Computed values

DFT-HSE06 predicts that an O vacancy near the interface of Al2O3 on As-terminated In0.5Ga0.5As(001) (5.2 Å into the amorphous Al2O3 from interface 1, the upper As-terminated (001) face of In0.5Ga0.5As against Al2O3) (remark: one site in one model; one charge is only metastable; the glass itself may hold the carrier; this method missed its lab check) has a Fermi level position above the In0.5Ga0.5As VBM where the stable charge state changes between +1 and 0 of 0.82 eV.